DFT results

We ran r2SCAN on CaMgPt2P2 (P-3m1) and found that its theoretical E_gap is 0.00 eV.
We ran r2SCAN on orthorhombic BiTaO₄ and found that its magnetic moment per atom is 0.00 μB/atom.
When the (011) surface plane of Lu₃SbO₇ (Cmcm) is calculated with r2SCAN, the IP is 6.20 eV.
We ran r2SCAN on Ta4NbGe3 (I4/mcm) and found that its bulk modulus B is 207 GPa.
When Nb3Tc (P4/mmm) is calculated with r2SCAN, the formation enthalpy is -0.23 eV atom⁻¹.
When the strontium niobium oxide Sr₂₂Nb₁₀O₄₇ (P1) is calculated with r2SCAN, the shear modulus is 39 GPa and the elastic modulus (E) is 99 GPa.
We ran r2SCAN+U on Mn₂₄Si₈O₃₂BrF₁₅ (P1) and found that its D_calc is 4.10 g/cm^3 and its E_compound − E_competing phases is 12 meV/atom.
We ran r2SCAN on the phosphorus interstitial in iron indium nitride Fe₇InN₂ (Fm-3m) and found that its volume occupied by a single inserted P atom is 10.8 Å^3 and its ΔM_tot of the cell on adding one P atom is -1.26 μB.
When CaMg8 (I4/mmm) is calculated with r2SCAN, the shear modulus is 15 GPa and the elastic modulus (E) is 40 GPa.
When Lu₂Se₂S (R-3m) is calculated with rev-vdW-DF2, the magnetic moment per atom is 0.00 μB/atom.
When the scandium indium oxide ScInO₃ (Ibca) is calculated with r2SCAN, the hydrogenic donor ionization energy ED is 37.9 meV, the effective donor Bohr radius aD is 14.3 Å and the effective static dielectric constant seen by a point charge is 13.2.
We ran r2SCAN+U on β-Ni₂P₂O₇ and found that its largest atom-resolved magnetic moment is 1.74 μB, its μ0M is 0.00 T and its energy gain of the FM state over the most stable alternative spin configuration is -4 meV per magnetic atom.
We ran HSE06 with spin-orbit coupling where it matters, at 300 K on CdAlAsSe (R3m) and found that its valence-band DOS effective mass md* from HSE06 is 0.46 m_e.
When the (0001) surface plane of niobium sulfide NbS (P-6m2) is calculated with r2SCAN, the γ_surf is 1.07 J m-2.
When Zr2Ni2In (P4/mbm) is calculated with r2SCAN, the elongation of the Wulff polyhedron is 1, the flatness of the Wulff construction is 1.075, the fraction of the Wulff shape covered by the predominant {hkl} family is 40 %, the surface energy weighted by Wulff facet area fractions is 1.80 J m-2, the 5 nm particle formation energy is -0.305 eV atom⁻¹ and the equilibrium morphology sphericity is 0.96.
When Hf₂CuGa₃ intermetallic (Cm) is calculated with r2SCAN+rVV10, the volume per atom is 16.2 A^3/atom.